Computed values

rev-vdW-DF2 run on reaction Ru(acac)2(CO)2* → Ru(CH3C(O)CHC(CH2)O)(acac)(CO)2* + H* on Ru(10-15), acac: acetylacetonate (remark: this method missed its lab check; the barrier may be far too high, as the path may not begin at the reactant's lowest pose) finished: activation barrier relative to the adsorbed reactant = 0.51 eV
RPBE//rev-vdW-DF2 run on N2O* → NO* + N* step on rhodium(111) carrying 2.5 preadsorbed N,N'-dimethylacetamidinate (Me-amd) ligands per nm², 1.57 nm² cell, Me-amd: N,N'-dimethylacetamidinate (remark: the reactant is unbound in this method, so this means little) finished: activation barrier relative to the adsorbed reactant = 0.35 eV
rev-vdW-DF2 run on CH3CH2OH* → CH2CH2OH* + H* over Mo(110) carrying 1.1 PhMe/nm², 1.75 nm² cell (remark: this method missed its lab check on clean surfaces' barriers) finished: activation barrier relative to the adsorbed reactant = 0.72 eV, reverse barrier height, E_b,rev, from products at infinite separation on the surface = 1.26 eV
r²SCAN+rVV10//rev-vdW-DF2 run on the reaction CHCHCO* → CHCHC* + O* on Ir(100) (remark: the same calculation in rev-vdW-DF2 missed its lab check) finished: activation barrier relative to the adsorbed reactant = 0.92 eV
RPBE//rev-vdW-DF2 run on reaction CN* → C* + N* on Al/Cu-terminated θ-CuAl2(101) (remark: the saddle has no imaginary mode on a rigid slab; the surface itself rearranges) finished: activation barrier relative to the adsorbed reactant = 1.95 eV